Computed values

- L12 TiAl3 [#221], point defect Zn_Al, sublattice concentration 1/24: PBEsol DOS near E_F (about ±0.4 eV) 0.538 states/eV per atom
- Sc7NiCl12 [#148]: r²SCANh (remark: doubtful) calculated largest energy gap near the Fermi level 0.950 eV, calculated energy gap between occupied and unoccupied states 0.950 eV
- (110) ordered Sc0.5In0.25Al0.25N surface [#123], 8.9 Å thick: PBEsol surface formation energy 1.0 J/m^2
- Ca2Pt4Al3Si [#115], point defect Ga_Al (5-fold site), sublattice concentration 1/12: PBEsol DOS near E_F (about ±0.4 eV) 0.462 states/eV per atom
- Nb2C [Pnma], Ge substituting for C, 1 in 8: rev-vdW-DF2 (remark: doubtful: it includes the strain energy of another functional's geometry) substitutional energy 3.9 eV
- MoCoNi2 [#139], neutral point defect V_Co, 36 atoms per supercell: r2SCAN DOS near E_F (about ±0.4 eV) 0.990 states/eV per atom
- Y3Cu9ZnGa5 [#15], dopants far apart: BEEF-vdW (remark: doubtful: it includes the strain energy of another functional's geometry) E_int of the pair (< 0 for attraction) 0.015 eV
- (10-10) CaScSe2 surface [#166], 5.7 Å thick: r2SCAN DOS near E_F (about ±0.2 eV) 0.832 states/eV per atom
- LiHfPtAl [#216], point defect Zn_Al, sublattice concentration 1/8: HSE06 (remark: doubtful) cell spin magnetic moment 1 μ_B
- Sr2TaNbO6 [P4/mmm]: PBEsol+DMFT max. long-lived d moment (PM state) 0.270 μ_B, largest equal-time local magnetic moment of any d shell 1.546 μ_B
- MoO2Cl2 [#9], two-dimensional (2D) nanosheet, thickness 1 layer: rVV10 (remark: doubtful) hole conductivity effective mass (directional harmonic mean) 2.040 m₀
- CsNiBr3 [#194]: PBEsol maximum local spin moment 1.370 μ_B
- Al5S8 [F-43m], (001) surface, 9.8 Å film: HSE06 DOS near E_F (about ±0.2 eV) 0.176 states/eV per atom
- Pd3Ni3Ge2Si [#157], neutral point defect N_i, 27-atom simulation cell, with respect to the elemental phases: r²SCAN+rVV10 formation enthalpy 3.3 eV
- PdTeSe [P21/m], (010) surface, 11.7 Å film: HSE12s (remark: doubtful: it includes the strain energy of another functional's geometry) surface formation energy 0.6 J/m^2
- Pd7InSb2 [#139], neutral point defect V_Pd (8-fold site), 30-atom simulation cell, with respect to the elemental phases: r²SCAN+SOC (remark: doubtful: it includes the strain energy of another functional's geometry) formation enthalpy 1.0 eV
- Sr3Au2In7 [C2/m], (100) surface, 5.0 Å film: HSE06 DOS near E_F (about ±0.2 eV) 0.557 states/eV per atom
- (110) HfNb2CN2 surface [#107], 8.9 Å thick: HISS work function φ 2.9 eV
- (110) SrTl surface [#221], 8.5 Å thick: r²SCAN+D3(BJ) DOS near E_F (about ±0.2 eV) 0.770 states/eV per atom
- (100) ordered Sr0.8Ca0.2S surface [#139], 6.3 Å thick: HSE06 surface formation energy 0.9 J/m^2
- CdTe [Pnma], (001) surface, 15.3 Å film: HSE06 average distance from each atom to its closest neighbor 2.805 Å, vertical distance between the film's topmost and bottommost nuclei 13.82 Å, minimum distance between any two atoms 2.714 Å
- Zr2MoN3 [#12], neutral point defect V_Mo, 36 atoms per supercell: r2SCAN average outward displacement of the defect's nearest neighbors 0.133 Å, maximum atomic displacement in the host lattice 0.156 Å
- ZrSn3S5Se3 [#156], neutral point defect V_S (site 1 of 5), 36 atoms per supercell: DD-r²SCANH calculated largest energy gap near the Fermi level 1.376 eV, calculated energy gap between occupied and unoccupied states 1.376 eV
- CsAuCdTe2 [#12], point defect Sb_Te, sublattice concentration 1/12: HSE06 calculated largest energy gap near the Fermi level 1.833 eV, calculated energy gap between occupied and unoccupied states 0.000 eV
- LaMnSiN [#129], substitutional vanadium on the Mn site, sublattice concentration 1/8: PET-OMat-S (machine-learned potential) substitutional energy 0.4 eV
- (110) GeSi2 surface [#141], 8.3-Å-thick slab passivated with hydrogen: PBEsol calculated minimum vertical band gap 1.391 eV
- Sn4Te3Se [Pm-3m]: r2SCAN (remark: doubtful: the cell and its end members may not have kept one structure) mixing enthalpy with respect to Fm-3m SnTe and Fm-3m SnSe 22.76 meV per atom
- Mn2Co5RhAl8 [#139]: PBEsol atomic volume 12 Å^3/atom
- Cu5Sn [Cmmm], (100) surface, 5.7 Å film: HSE06 DOS near E_F (about ±0.2 eV) 0.281 states/eV per atom
- InGa2N2As [#156]: PBEsol (remark: without LO-TO splitting) highest phonon wavenumber at q = 0 (without LO–TO splitting) 622 cm-1
- Pd8AgGa2 [C2/m]: r2SCAN minimum distance between any two atoms 2.510 Å
- Cu2HfP2 [P-3m1], (11-20) surface, 9.4 Å film: vdW-DF2 DOS near E_F (about ±0.2 eV) 0.181 states/eV per atom